DFT results

[rVV10] C20H20F6O4PS12 [P-1], under 6 GPa pressure: density of states within about 0.4 eV of the Fermi level = 0.055 states/eV per atom
[LDA] InCuAuNi [P4222]: density of states within about 0.4 eV of the Fermi level = 0.426 states/eV per atom
[PBEsol+SOC] V2SnHf2Te10 [P-3m1]: density of states within about 0.4 eV of the Fermi level = 0.610 states/eV per atom, largest spin moment on one atom = 1.525 μB, largest orbital moment on one atom, in size = 0.035 μB
[LDA] AuCrSc2C [Cmmm], 120° spin spiral: density of states within about 0.4 eV of the Fermi level = 0.803 states/eV per atom, largest spin moment on one atom = 1.135 μB